Computed values

r2SCAN predicts that an O atom (bonded to 1 In, 1 Ga and 1 Zn; 2.12 Å from the defect) at an O vacancy (charge +2; the missing O was bonded to 1 Ga and 2 Zn; nearest metals Ga at 2.0 Å, Zn at 2.1 Å, Zn at 2.7 Å, Ga at 3.1 Å and Ga at 3.1 Å) in a-InGaZnO₄ (cooling rate 3 K/ps) (remark: not checked against measurements; a learned potential made the glass; the structure isn't a minimum in HSE06; includes a lasting rearrangement of the glass; without the cell's charged background, about 0.2 eV higher per unit of positive charge; with the core hole its sign may differ) has an O 1s binding energy shift without final-state effects, relative to the O average in the defect-free film of 0.09 eV and an initial-state O 1s core-level binding energy shift relative to the same atom in the defect-free structure of 0.10 eV.
r2SCAN gives an O atom (bonded to 4 In; 3.50 Å from the defect) at an O vacancy holding one H (charge -1; as H on metal; the missing O was bonded to 2 In and 1 Ga; nearest metals In at 1.8 Å, In at 2.2 Å, Ga at 2.9 Å, Ga at 3.2 Å and Ga at 3.2 Å) in indium gallium oxide (amorphous, 2 In per 1 Ga) (remark: not checked against measurements; a learned potential made the glass; it may ionize in a larger cell; metals trap two of the electrons, and in HSE06 such forms are almost never as stable as charge +1; without the cell's charged background, about 0.2 eV higher per unit of positive charge; with the core hole its sign may differ) an O 1s binding energy shift without final-state effects, relative to the O average in the defect-free film of 0.10 eV and an initial-state O 1s core-level binding energy shift relative to the same atom in the defect-free structure of 0.05 eV.
r2SCAN predicts that an O atom (bonded to 2 In and 2 Zn; 3.56 Å from the defect) at an O vacancy (charge 0; the missing O was bonded to 1 In and 3 Zn; nearest metals Zn at 1.7 Å, Zn at 1.8 Å, In at 2.0 Å, Zn at 2.4 Å and In at 3.3 Å) in indium zinc oxide (amorphous, 1 In per 3 Zn) (remark: not checked against measurements; a learned potential made the glass; with the core hole its sign may differ) has an O 1s binding energy shift without final-state effects, relative to the O average in the defect-free film of 0.43 eV and an initial-state O 1s core-level binding energy shift relative to the same atom in the defect-free structure of 0.10 eV.
r2SCAN gives an O atom (bonded to 2 In and 1 Ga; 2.68 Å from the defect) at an O vacancy holding one H (charge +1; as H on metal; the missing O was bonded to 4 In; nearest metals In at 2.1 Å, In at 2.2 Å, In at 2.3 Å, Ga at 3.3 Å and In at 3.6 Å) in indium gallium oxide (amorphous, 1 In per 2 Ga) (remark: not checked against measurements; a learned potential made the glass; without the cell's charged background, about 0.2 eV higher per unit of positive charge; with the core hole its sign may differ) an O 1s binding energy shift without final-state effects, relative to the O average in the defect-free film of 0.04 eV and an initial-state O 1s core-level binding energy shift relative to the same atom in the defect-free structure of 0.03 eV.
r2SCAN predicts that an O atom (bonded to 1 In and 2 Zn; 3.62 Å from the defect) at an O vacancy holding one H (charge -1; as H on metal; the missing O was bonded to 1 In, 1 Ga and 2 Zn; nearest metals In at 1.7 Å, In at 2.1 Å, Zn at 2.2 Å, Ga at 2.7 Å and Zn at 3.2 Å) in amorphous In-Ga-Zn oxide (In:Ga:Zn = 1:1:2) (remark: not checked against measurements; a learned potential made the glass; metals trap two of the electrons, and in HSE06 such forms are almost never as stable as charge +1; includes a lasting rearrangement of the glass; without the cell's charged background, about 0.2 eV higher per unit of positive charge; with the core hole its sign may differ) has an O 1s binding energy shift without final-state effects, relative to the O average in the defect-free film of -0.71 eV and an initial-state O 1s core-level binding energy shift relative to the same atom in the defect-free structure of -0.04 eV.
r2SCAN predicts that an O atom (bonded to 3 In and 1 Zn; 1.91 Å from the defect) at interstitial H (charge -1; as a hydroxyl; nearest metals In at 2.3 Å, In at 2.4 Å, In at 2.4 Å, In at 2.8 Å and In at 2.9 Å) in amorphous oxide with a metal composition of In:Ga:Zn = 3:1:2 (remark: not checked against measurements; a learned potential made the glass; it may ionize in a larger cell; metals trap two of the electrons, and in HSE06 such forms are almost never as stable as charge +1; without the cell's charged background, about 0.2 eV higher per unit of positive charge; with the core hole its sign may differ) has an O 1s binding energy shift without final-state effects, relative to the O average in the defect-free film of -0.18 eV and an initial-state O 1s core-level binding energy shift relative to the same atom in the defect-free structure of 0.09 eV.
r2SCAN predicts that an O atom (bonded to 2 Ga and 2 Zn; 2.93 Å from the defect) at interstitial H (charge +1; as a hydroxyl; nearest metals Zn at 2.3 Å, Zn at 2.3 Å, In at 2.6 Å, Ga at 2.8 Å and In at 3.0 Å) in amorphous In-Ga-Zn oxide (In:Ga:Zn = 2:1:1) (remark: not checked against measurements; a learned potential made the glass; without the cell's charged background, about 0.2 eV higher per unit of positive charge; with the core hole its sign may differ) has an O 1s binding energy shift without final-state effects, relative to the O average in the defect-free film of 0.50 eV and an initial-state O 1s core-level binding energy shift relative to the same atom in the defect-free structure of 0.09 eV.
r2SCAN predicts that an O atom (bonded to 3 In and 1 Zn; 3.56 Å from the defect) at interstitial H (charge +1; as a hydroxyl; nearest metals In at 2.5 Å, In at 2.5 Å, In at 3.0 Å, In at 3.0 Å and In at 3.0 Å) in amorphous oxide with a metal composition of In:Ga:Zn = 5:1:3 (remark: not checked against measurements; a learned potential made the glass; without the cell's charged background, about 0.2 eV higher per unit of positive charge; with the core hole its sign may differ) has an O 1s binding energy shift without final-state effects, relative to the O average in the defect-free film of 0.14 eV and an initial-state O 1s core-level binding energy shift relative to the same atom in the defect-free structure of 0.25 eV.
r2SCAN predicts that an O atom (bonded to 2 In, 1 Ga and 1 Zn; to 2 In and 1 Zn without the defect; 3.06 Å from the defect) at an O vacancy holding two H (charge +2; as one H on metal and a hydroxyl; the missing O was bonded to 4 In; nearest metals In at 2.1 Å, In at 2.3 Å, In at 2.6 Å, In at 2.6 Å and In at 3.3 Å) in amorphous oxide with a metal composition of In:Ga:Zn = 4:2:3 (remark: not checked against measurements; a learned potential made the glass; without the cell's charged background, about 0.2 eV higher per unit of positive charge; with the core hole its sign may differ) has an O 1s binding energy shift without final-state effects, relative to the O average in the defect-free film of -0.12 eV and an initial-state O 1s core-level binding energy shift relative to the same atom in the defect-free structure of 0.38 eV.
r2SCAN predicts that an O atom (bonded to 2 In and 2 Zn; 2.75 Å from the defect) at interstitial H (charge -1; as a hydroxyl; nearest metals In at 2.6 Å, In at 2.7 Å, In at 2.7 Å, Zn at 2.8 Å and Ga at 2.9 Å) in amorphous oxide with a metal composition of In:Ga:Zn = 5:1:6 (remark: not checked against measurements; a learned potential made the glass; metals trap two of the electrons, and in HSE06 such forms are almost never as stable as charge +1; includes a lasting rearrangement of the glass; without the cell's charged background, about 0.2 eV higher per unit of positive charge; with the core hole its sign may differ) has an O 1s binding energy shift without final-state effects, relative to the O average in the defect-free film of 0.21 eV and an initial-state O 1s core-level binding energy shift relative to the same atom in the defect-free structure of 0.13 eV.
r2SCAN gives an O atom (bonded to 3 In; 2.75 Å from the defect) at interstitial H (charge +1; as a hydroxyl; nearest metals Zn at 2.3 Å, In at 2.6 Å, In at 2.7 Å, In at 2.8 Å and In at 2.8 Å) in indium zinc oxide (amorphous, 2 In per 1 Zn) (remark: not checked against measurements; a learned potential made the glass; without the cell's charged background, about 0.2 eV higher per unit of positive charge; with the core hole its sign may differ) an O 1s binding energy shift without final-state effects, relative to the O average in the defect-free film of -0.06 eV and an initial-state O 1s core-level binding energy shift relative to the same atom in the defect-free structure of 0.15 eV.
r2SCAN gives an O atom (neighbours Ga at 1.81 Å (which has 4 O), Ga at 1.92 Å (3 O), In at 2.12 Å (5 O); 2.17 Å from the defect) at an O vacancy (charge 0; the missing O was bonded to 4 Ga; nearest metals Ga at 1.3 Å, Ga at 1.6 Å, Ga at 2.3 Å, Ga at 2.3 Å and Ga at 3.4 Å) in amorphous In-Ga oxide (In:Ga = 1:5) (remark: not checked against measurements; a learned potential made the glass; with the core hole its sign may differ) an O 1s binding energy shift without final-state effects, relative to the O average in the defect-free film of 0.21 eV and an initial-state O 1s core-level binding energy shift relative to the same atom in the defect-free structure of 0.70 eV.
r2SCAN gives an O atom (bonded to 1 In, 2 Ga and 1 Zn; 3.24 Å from the defect) at an O vacancy (charge 0; the missing O was bonded to 2 In and 1 Ga; nearest metals In at 1.6 Å, Ga at 1.9 Å, In at 2.0 Å, Ga at 3.2 Å and Ga at 3.2 Å) in amorphous oxide with a metal composition of In:Ga:Zn = 1:3:2 (remark: not checked against measurements; a learned potential made the glass; with the core hole its sign may differ) an O 1s binding energy shift without final-state effects, relative to the O average in the defect-free film of 1.06 eV and an initial-state O 1s core-level binding energy shift relative to the same atom in the defect-free structure of 0.08 eV.
r2SCAN gives an O atom (bonded to 2 In and 1 Ga; 2.79 Å from the defect) at an O vacancy (charge +2; the missing O was bonded to 1 In and 3 Zn; nearest metals Zn at 1.8 Å, Zn at 2.7 Å, In at 3.1 Å, Zn at 3.5 Å and Ga at 3.6 Å) in amorphous In-Ga-Zn oxide (In:Ga:Zn = 2:1:2) (remark: not checked against measurements; a learned potential made the glass; includes a lasting rearrangement of the glass; without the cell's charged background, about 0.2 eV higher per unit of positive charge; with the core hole its sign may differ) an O 1s binding energy shift without final-state effects, relative to the O average in the defect-free film of -0.04 eV and an initial-state O 1s core-level binding energy shift relative to the same atom in the defect-free structure of -0.16 eV.